PET-OMat-S (machine-learned potential) gives ZnSiN2 (P3m1) a volume per atom of 10.8 Å³ per atom.